Calculated properties

When an O atom (bonded to 3 In and 1 Ga; to 2 In and 1 Ga without the defect; 3.98 Å from the defect) at an O vacancy (charge +2; the missing O was bonded to 1 Ga and 2 Zn; nearest metals Zn at 2.2 Å, Ga at 2.5 Å, Zn at 2.8 Å, Ga at 3.1 Å and Ga at 3.5 Å) in InGaZnO4 (amorphous) is calculated with DFT (r2SCAN) (remark: not checked against measurements; a learned potential made the glass; without the cell's charged background, about 0.2 eV higher per unit of positive charge; with the core hole its sign may differ), the initial-state O 1s core-level shift (CLS) from the mean O binding energy in the defect-free film is 0.24 eV and the defect-induced initial-state shift in the O 1s binding energy of the same atom is 0.31 eV.
We ran DFT (r2SCAN) on an O atom (bonded to 1 Ga and 2 Zn; 2.89 Å from the defect) at interstitial H (charge +1; as a hydroxyl; nearest metals Ga at 2.4 Å, Zn at 2.5 Å, Ga at 3.2 Å, In at 3.3 Å and In at 3.6 Å) in amorphous In-Ga-Zn oxide (In:Ga:Zn = 1:1:2) (remark: not checked against measurements; a learned potential made the glass; without the cell's charged background, about 0.2 eV higher per unit of positive charge; with the core hole its sign may differ) and found that its initial-state O 1s core-level shift (CLS) from the mean O binding energy in the defect-free film is 0.01 eV and its defect-induced initial-state shift in the O 1s binding energy of the same atom is 0.09 eV.
We ran DFT (r2SCAN) on an O atom (bonded to 1 In, 1 Ga and 2 Zn; 2.70 Å from the defect) at interstitial H (charge -1; as a hydroxyl; nearest metals Zn at 2.1 Å, Zn at 2.3 Å, Ga at 2.3 Å, In at 2.7 Å and In at 3.0 Å) in amorphous phase of In-Ga-Zn-O with 2:1:1 cation stoichiometry (remark: not checked against measurements; a learned potential made the glass; it may ionize in a larger cell; metals trap two of the electrons, and in HSE06 such forms are almost never as stable as charge +1; without the cell's charged background, about 0.2 eV higher per unit of positive charge; with the core hole its sign may differ) and found that its initial-state O 1s core-level shift (CLS) from the mean O binding energy in the defect-free film is -0.45 eV and its defect-induced initial-state shift in the O 1s binding energy of the same atom is -0.34 eV.
When an O atom (bonded to 2 In and 1 Zn; to 2 In and 2 Zn without the defect; 2.73 Å from the defect) at an O vacancy holding one H (charge -1; as H on metal; the missing O was bonded to 2 In and 2 Zn; nearest metals In at 1.6 Å, In at 1.9 Å, In at 2.5 Å, Zn at 2.5 Å and Zn at 2.8 Å) in amorphous phase of In-Ga-Zn-O with 5:1:6 cation stoichiometry is calculated with DFT (r2SCAN) (remark: not checked against measurements; a learned potential made the glass; it may ionize in a larger cell; metals trap two of the electrons, and in HSE06 such forms are almost never as stable as charge +1; includes a lasting rearrangement of the glass; without the cell's charged background, about 0.2 eV higher per unit of positive charge; with the core hole its sign may differ), the initial-state O 1s core-level shift (CLS) from the mean O binding energy in the defect-free film is -0.09 eV and the defect-induced initial-state shift in the O 1s binding energy of the same atom is 0.04 eV.
When an O atom (bonded to 3 In and 1 Zn; 3.17 Å from the defect) at an O vacancy holding one H (charge +1; as H on metal; the missing O was bonded to 1 In and 2 Ga; nearest metals Ga at 1.9 Å, Ga at 1.9 Å, In at 2.7 Å, Zn at 3.4 Å and In at 3.5 Å) in amorphous phase of In-Ga-Zn-O with 1:3:2 cation stoichiometry is calculated with DFT (r2SCAN) (remark: not checked against measurements; a learned potential made the glass; without the cell's charged background, about 0.2 eV higher per unit of positive charge; with the core hole its sign may differ), the initial-state O 1s core-level shift (CLS) from the mean O binding energy in the defect-free film is 0.03 eV and the defect-induced initial-state shift in the O 1s binding energy of the same atom is 0.14 eV.
We ran DFT (r2SCAN) on an O atom (bonded to 2 In, 1 Ga and 1 Zn; 3.80 Å from the defect) at interstitial H (charge -1; as a hydroxyl; nearest metals In at 2.6 Å, In at 2.6 Å, Ga at 2.7 Å, Zn at 2.8 Å and In at 3.1 Å) in amorphous In-Ga-Zn oxide (In:Ga:Zn = 3:1:2) (remark: not checked against measurements; a learned potential made the glass; it may ionize in a larger cell; metals trap two of the electrons, and in HSE06 such forms are almost never as stable as charge +1; without the cell's charged background, about 0.2 eV higher per unit of positive charge; with the core hole its sign may differ) and found that its initial-state O 1s core-level shift (CLS) from the mean O binding energy in the defect-free film is -0.18 eV and its defect-induced initial-state shift in the O 1s binding energy of the same atom is -0.31 eV.
We ran DFT (r2SCAN) on an O atom (bonded to 1 In, 1 Ga and 1 Zn; 3.72 Å from the defect) at interstitial H (charge +1; as a hydroxyl; nearest metals In at 2.5 Å, Zn at 2.7 Å, In at 2.8 Å, Ga at 2.9 Å and In at 3.1 Å) in amorphous In-Ga-Zn oxide (In:Ga:Zn = 2:1:2) (remark: not checked against measurements; a learned potential made the glass; without the cell's charged background, about 0.2 eV higher per unit of positive charge; with the core hole its sign may differ) and found that its initial-state O 1s core-level shift (CLS) from the mean O binding energy in the defect-free film is -0.02 eV and its defect-induced initial-state shift in the O 1s binding energy of the same atom is 0.06 eV.